Task: estimate the rev-vdW-DF2 result for Al1 B2 Ga1 N4 (space group P3m1, #156).
Answer: density of states within about 0.2 eV of the Fermi level 0.170 states/eV per atom